{"compound": "WMo3S5Se3", "space_group": "Cm", "system": "neutral vacancy on the selenium sublattice (site 2 of 3), 24-atom supercell, elemental reference states", "method": "r2SCAN+D3(BJ)", "remark": "doubtful: it includes the strain energy of another functional's geometry", "defect formation enthalpy ΔHf [eV]": 2.82}
{"compound": "MgSn3O4", "space_group": "P2_1/m", "system": "neutral vacancy on the oxygen sublattice (site 1 of 4), 32-atom supercell, elemental reference states", "method": "SevenNet-0+D3(BJ) (machine-learned potential)", "defect formation enthalpy ΔHf [eV]": 3.63}
{"compound": "GeSi3O8", "space_group": "C2/m", "system": "neutral Ge-on-Si antisite (site 2 of 2), 36-atom cell, from the pure elements", "method": "DFT-PBE", "remark": "doubtful: it includes the strain energy of another functional's geometry", "defect formation enthalpy ΔHf [eV]": 3.93}
{"compound": "β-Ge3N4", "system": "neutral germanium self-interstitial, 28-atom supercell, Ge-rich conditions", "method": "DFT (LDA)", "remark": "doubtful: it includes the strain energy of another functional's geometry", "defect formation enthalpy ΔHf [eV]": 4.24}